| Formula | Symmetry | Method | Minimum titanium–oxygen bond distance d_min [Å] | Minimum sodium–oxygen bond distance d_min [Å] | Minimum rubidium–oxygen bond distance d_min [Å] |
|---|---|---|---|---|---|
| RbNaTiO3 | C2/c, monoclinic | r2SCAN | 1.76 | 2.32 | 2.84 |